{"formula": "OH-terminated disordered RuO2 layer on Ru(0001) at 3.8 OH/nm², modelling native ruthenium oxide", "case": "reaction H2 → H* + H*, 1.57 nm² cell", "xc": "r²SCAN+rVV10", "remark": "one patch of a glass that a learned potential made", "dTS(H–O) of the bond formed in the reaction [Å]": 1.46, "H-H separation in the transition state, bond broken in the reaction [Å]": 0.89, "TS imaginary frequency (lower bound) [cm-1]": 667}